Calculated properties

With r2SCAN, we obtain for B on N's site next to Mg on B's site in h-BN [P63/mmc] (at the measured lattice, charge -1) (remark: such values missed their lab check, which had only other elements) an initial-state ΔE$_{B}$(B 1s) w.r.t. perfect crystal (one atom at r = 3.1 Å from defect center, higher-valued of 2 site types at this r) of -1.31 eV and an initial-state chemical shift of the boron 1s binding energy for one atom 3.5 Å from the centre of the defect, referenced to the perfect lattice of 0.13 eV.